Computed values

tetragonal Hf6ZrTiPd4 [I4mm] / WC / density of electronic states g(E) within roughly 0.4 eV on either side of the Fermi level 0.705 states/eV per atom
Pb4Zn2Se5Te [P-3m1], on the lattice of Pb4Cd2Se5Te / BEEF-vdW / density of electronic states g(E) within roughly 0.4 eV on either side of the Fermi level 0.103 states/eV per atom
rhombohedral Cr2MoRu [R-3m] / DFT-r2SCAN / density of electronic states g(E) within roughly 0.4 eV on either side of the Fermi level 1.419 states/eV per atom / highest Γ-point phonon frequency of the simulation cell 239.1 cm^-1
tetragonal YSc2InP [P4/mmm] / DFT-PBEsol / density of electronic states g(E) within roughly 0.4 eV on either side of the Fermi level 0.494 states/eV per atom / highest Γ-point phonon frequency of the simulation cell 494.3 cm^-1